Simulation summary

HSEsol run on GeSi₂O₆ (C2) finished: theoretical largest energy gap near the Fermi level = 6.619 eV, theoretical ε(lowest unoccupied) − ε(highest occupied) = 6.619 eV
PBE+D3(BJ) run on In₃P₂As (I-4m2) finished: theoretical largest energy gap near the Fermi level = 0.311 eV, theoretical ε(lowest unoccupied) − ε(highest occupied) = 0.311 eV
DFT-LDA run on Hf₂ZrSn₃N₈ (P1), neutral Sn vacancy (site 3 of 3), calculated in a cell of 28 atoms (remark: doubtful: the moment doesn't fit the electron count, so bands are partly filled on this k-mesh) finished: theoretical largest energy gap near the Fermi level = 0.949 eV, theoretical ε(lowest unoccupied) − ε(highest occupied) = 0.000 eV
DFT (PBEsol) run on LiScCoH₅ (P4/nmm) finished: theoretical largest energy gap near the Fermi level = 0.210 eV, theoretical ε(lowest unoccupied) − ε(highest occupied) = 0.210 eV